r2SCAN+rVV10 gives HfO2 (010) (Pbca) covered by orthorhombic CsCuO (100), coincidence cell 2 a work of separation of 1.18 J/m², a shortest distance across of 2.00 Å and an interface dipole of -2.41 eV.

r2SCAN+rVV10 predicts that I41/a SrMoO4(101) on Fm-3m SrF2(111) has a work of separation of 0.525 J/m², a shortest distance across of 2.52 Å and an interface dipole of -0.192 eV.

r2SCAN+rVV10 predicts that trigonal CaMg2Bi2 (0001) covered by orthorhombic PdSe2 (001) has a work of separation of 0.591 J/m², a shortest distance across of 2.66 Å and an interface dipole of 0.584 eV.

r2SCAN+rVV10 predicts that P4/nmm ZrS(001) on 4H SiC(11-20) (remark: this method failed a lab check: work of separation) has a work of separation of 2.23 J/m².

r2SCAN+rVV10 gives trigonal SrMg2As2 (0001) covered by cubic ScPd3 (111), coincidence cell 2 (remark: this method failed a lab check: work of separation) a work of separation of 1.70 J/m².

r2SCAN+rVV10 predicts that C49 ZrSi2 (021) covered by hexagonal AuSn (10-10) has a work of separation of 1.60 J/m², a shortest distance across of 2.40 Å and a contact potential of -0.554 eV.

r2SCAN+rVV10 gives C15 ZrW2 (111) covered by hexagonal Cd (0001) a work of separation of 3.54 J/m², a shortest distance across of 2.95 Å and a contact potential of -0.942 eV.

r2SCAN+rVV10 predicts that Pnma SrZnO2(100) on C2/c LuNbO4(010) has a work of separation of 1.14 J/m², a shortest distance across of 2.09 Å and an interface dipole of -2.32 eV.